Computed values

Task: estimate the HSE06+SOC result for electron transport in vacancy-ordered double perovskite rubidium hexabromotitanate(IV).
Answer: thermopower S with 1e+18 carriers/cm³ at 600 K -793 μV/K, thermopower S with 1e+19 carriers/cm³ at 600 K -595 μV/K, thermopower S with 1e+20 carriers/cm³ at 600 K -396 μV/K and thermopower S with 1e+21 carriers/cm³ at 600 K -199 μV/K

Q: What does HSE06+SOC give for p-type carriers in Aurivillius-phase calcium bismuth tantalate in Cmc2<sub>1</sub>, no. 36?
A: The thermopower S with 1e+18 carriers/cm³ at 600 K is 811 μV/K, the thermopower S with 1e+19 carriers/cm³ at 600 K is 613 μV/K, the thermopower S with 1e+20 carriers/cm³ at 600 K is 415 μV/K and the thermopower S with 1e+21 carriers/cm³ at 600 K is 221 μV/K.

Task: estimate the r2SCAN+SOC result for electron transport in orthorhombic zinc metasilicate (ZnSiO<sub>3</sub>) in Ibam, no. 72.
Answer: thermopower S with 1e+18 carriers/cm³ at 600 K -480 μV/K, thermopower S with 1e+19 carriers/cm³ at 600 K -284 μV/K and thermopower S with 1e+20 carriers/cm³ at 600 K -114 μV/K

Q: What does HSE06+SOC give for p-type carriers in orthorhombic MgZnS<sub>2</sub> in Pmn2<sub>1</sub>, no. 31?
A: The thermopower S with 1e+18 carriers/cm³ at 600 K is 693 μV/K, the thermopower S with 1e+19 carriers/cm³ at 600 K is 495 μV/K, the thermopower S with 1e+20 carriers/cm³ at 600 K is 303 μV/K and the thermopower S with 1e+21 carriers/cm³ at 600 K is 138 μV/K.

Task: estimate the HSE06+SOC result for p-type carriers in orthorhombic MgHg<sub>2</sub>Se<sub>2</sub>S in Cmc2<sub>1</sub>, no. 36.
Answer: thermopower S with 1e+18 carriers/cm³ at 600 K 618 μV/K, thermopower S with 1e+19 carriers/cm³ at 600 K 421 μV/K, thermopower S with 1e+20 carriers/cm³ at 600 K 237 μV/K and thermopower S with 1e+21 carriers/cm³ at 600 K 98 μV/K

Q: What does HSE06+SOC give for electron transport in monoclinic germanium arsenide in C2/m, no. 12?
A: The thermopower S with 1e+18 carriers/cm³ at 600 K is -571 μV/K, the thermopower S with 1e+19 carriers/cm³ at 600 K is -383 μV/K, the thermopower S with 1e+20 carriers/cm³ at 600 K is -222 μV/K and the thermopower S with 1e+21 carriers/cm³ at 600 K is -93 μV/K.

Task: estimate the r2SCAN+SOC result for electrons in CaLaAl3O7 in P21.
Answer: thermopower S with 1e+18 carriers/cm³ at 600 K -505 μV/K, thermopower S with 1e+19 carriers/cm³ at 600 K -309 μV/K, thermopower S with 1e+20 carriers/cm³ at 600 K -131 μV/K and thermopower S with 1e+21 carriers/cm³ at 600 K -12 μV/K

Q: What does r2SCAN+SOC give for electron transport in orthorhombic SrNb<sub>6</sub>O<sub>16</sub> in Amm2, no. 38?
A: The thermopower S with 1e+18 carriers/cm³ at 600 K is -648 μV/K, the thermopower S with 1e+19 carriers/cm³ at 600 K is -450 μV/K, the thermopower S with 1e+20 carriers/cm³ at 600 K is -257 μV/K and the thermopower S with 1e+21 carriers/cm³ at 600 K is -85 μV/K.

Task: estimate the r2SCAN+SOC result for electrons in BaGa2GeSe6 in P1.
Answer: thermopower S with 1e+18 carriers/cm³ at 600 K -679 μV/K, thermopower S with 1e+19 carriers/cm³ at 600 K -481 μV/K, thermopower S with 1e+20 carriers/cm³ at 600 K -284 μV/K and thermopower S with 1e+21 carriers/cm³ at 600 K -102 μV/K

Task: estimate the r2SCAN+SOC result for p-type carriers in rhombohedral tin sesquioxide (Sn<sub>2</sub>O<sub>3</sub>) in R-3, no. 148.
Answer: thermopower S with 1e+18 carriers/cm³ at 600 K 543 μV/K, thermopower S with 1e+19 carriers/cm³ at 600 K 346 μV/K, thermopower S with 1e+20 carriers/cm³ at 600 K 166 μV/K and thermopower S with 1e+21 carriers/cm³ at 600 K 75 μV/K

Task: estimate the r2SCAN+SOC result for electron transport in half-Heusler ScPtBi (remark: The undoped crystal's own electrons and holes change the coefficient by 10 μV/K or more up to 10¹⁹ per cm³ at 300 K, up to 10²⁰ at 600 K and up to 10²⁰ at 900 K, and the second set's often at heavier doping and lower temperature too. Those values hang on the gap, and on giving electrons and holes the same relaxation time. HSE06 gives these bands no gap).
Answer: thermopower S with 1e+18 carriers/cm³ at 600 K -3 μV/K, thermopower S with 1e+19 carriers/cm³ at 600 K -39 μV/K, thermopower S with 1e+20 carriers/cm³ at 600 K -123 μV/K and thermopower S with 1e+21 carriers/cm³ at 600 K -92 μV/K

Q: What does r2SCAN+SOC give for electron transport in monoclinic Sr<sub>3</sub>Ta<sub>2</sub>O<sub>8</sub> in C2/c, no. 15?
A: The thermopower S with 1e+18 carriers/cm³ at 600 K is -750 μV/K, the thermopower S with 1e+19 carriers/cm³ at 600 K is -551 μV/K, the thermopower S with 1e+20 carriers/cm³ at 600 K is -354 μV/K and the thermopower S with 1e+21 carriers/cm³ at 600 K is -159 μV/K.

Task: estimate the HSE06+SOC result for holes in CaNbF7 in P21/m.
Answer: thermopower S with 1e+18 carriers/cm³ at 600 K 780 μV/K, thermopower S with 1e+19 carriers/cm³ at 600 K 582 μV/K, thermopower S with 1e+20 carriers/cm³ at 600 K 384 μV/K and thermopower S with 1e+21 carriers/cm³ at 600 K 192 μV/K

Q: What does HSE06+SOC give for p-type carriers in breyite (calcium metasilicate) in P-1, no. 2?
A: The thermopower S with 1e+18 carriers/cm³ at 600 K is 746 μV/K, the thermopower S with 1e+19 carriers/cm³ at 600 K is 548 μV/K, the thermopower S with 1e+20 carriers/cm³ at 600 K is 348 μV/K and the thermopower S with 1e+21 carriers/cm³ at 600 K is 142 μV/K.

Q: What does r2SCAN+SOC give for holes in RbC2N7O6 in P-1 (remark: The holes are so heavy that they may hop rather than move in bands, which the calculation assumes)?
A: The thermopower S with 1e+18 carriers/cm³ at 600 K is 754 μV/K, the thermopower S with 1e+19 carriers/cm³ at 600 K is 555 μV/K, the thermopower S with 1e+20 carriers/cm³ at 600 K is 356 μV/K and the thermopower S with 1e+21 carriers/cm³ at 600 K is 151 μV/K.

Task: estimate the HSE06+SOC result for electron transport in tetragonal ZrOTe in P4/nmm, no. 129.
Answer: thermopower S with 1e+18 carriers/cm³ at 600 K -738 μV/K, thermopower S with 1e+19 carriers/cm³ at 600 K -540 μV/K, thermopower S with 1e+20 carriers/cm³ at 600 K -344 μV/K and thermopower S with 1e+21 carriers/cm³ at 600 K -164 μV/K

Q: What does r2SCAN+SOC give for electron transport in monoclinic neodymium niobate (NdNbO<sub>4</sub>) in C2/c, no. 15?
A: The thermopower S with 1e+18 carriers/cm³ at 600 K is -735 μV/K, the thermopower S with 1e+19 carriers/cm³ at 600 K is -537 μV/K, the thermopower S with 1e+20 carriers/cm³ at 600 K is -342 μV/K and the thermopower S with 1e+21 carriers/cm³ at 600 K is -164 μV/K.

Q: What does HSE06+SOC give for electrons in Sr5Ge2N6 in C2/c?
A: The thermopower S with 1e+18 carriers/cm³ at 600 K is -430 μV/K, the thermopower S with 1e+19 carriers/cm³ at 600 K is -238 μV/K and the thermopower S with 1e+20 carriers/cm³ at 600 K is -83 μV/K.

Task: estimate the HSE06+SOC result for electron transport in tetragonal CuZn<sub>2</sub>AlS<sub>4</sub> in I-42m, no. 121.
Answer: thermopower S with 1e+18 carriers/cm³ at 600 K -392 μV/K, thermopower S with 1e+19 carriers/cm³ at 600 K -203 μV/K and thermopower S with 1e+20 carriers/cm³ at 600 K -68 μV/K

Q: What does r2SCAN+SOC give for p-type carriers in orthorhombic Ag<sub>2</sub>SiTe<sub>2</sub>Se in Cmc2<sub>1</sub>, no. 36 (remark: The undoped crystal's own electrons and holes change the coefficient by 10 μV/K or more up to 10¹⁸ per cm³ at 600 K and up to 10¹⁹ at 900 K, and the second set's often at heavier doping and lower temperature too. Those values hang on the gap, and on giving electrons and holes the same relaxation time. r2SCAN usually makes a gap too narrow. HSE06 gives these bands a gap of 1.03 eV)?
A: The thermopower S with 1e+18 carriers/cm³ at 600 K is 576 μV/K, the thermopower S with 1e+19 carriers/cm³ at 600 K is 398 μV/K, the thermopower S with 1e+20 carriers/cm³ at 600 K is 211 μV/K and the thermopower S with 1e+21 carriers/cm³ at 600 K is 86 μV/K.

Task: estimate the HSE06+SOC result for electron transport in β-strontium hafnium sulfide.
Answer: thermopower S with 1e+18 carriers/cm³ at 600 K -633 μV/K, thermopower S with 1e+19 carriers/cm³ at 600 K -436 μV/K, thermopower S with 1e+20 carriers/cm³ at 600 K -249 μV/K and thermopower S with 1e+21 carriers/cm³ at 600 K -84 μV/K

Q: What does r2SCAN+SOC give for electron transport in monoclinic Ba<sub>2</sub>GeS<sub>4</sub> in P2<sub>1</sub>/m, no. 11?
A: The thermopower S with 1e+18 carriers/cm³ at 600 K is -631 μV/K, the thermopower S with 1e+19 carriers/cm³ at 600 K is -433 μV/K, the thermopower S with 1e+20 carriers/cm³ at 600 K is -240 μV/K and the thermopower S with 1e+21 carriers/cm³ at 600 K is -79 μV/K.

Q: What does HSE06+SOC give for p-type carriers in monoclinic Sb<sub>2</sub>F<sub>7</sub> in P2<sub>1</sub>/m, no. 11?
A: The thermopower S with 1e+18 carriers/cm³ at 600 K is 709 μV/K, the thermopower S with 1e+19 carriers/cm³ at 600 K is 511 μV/K, the thermopower S with 1e+20 carriers/cm³ at 600 K is 315 μV/K and the thermopower S with 1e+21 carriers/cm³ at 600 K is 139 μV/K.

Q: What does r2SCAN+SOC give for p-type carriers in monoclinic BaIn<sub>2</sub>(P<sub>2</sub>O<sub>7</sub>)<sub>2</sub> in C2/c, no. 15 (remark: The holes are so heavy that they may hop rather than move in bands, which the calculation assumes)?
A: The thermopower S with 1e+18 carriers/cm³ at 600 K is 764 μV/K, the thermopower S with 1e+19 carriers/cm³ at 600 K is 566 μV/K, the thermopower S with 1e+20 carriers/cm³ at 600 K is 367 μV/K and the thermopower S with 1e+21 carriers/cm³ at 600 K is 168 μV/K.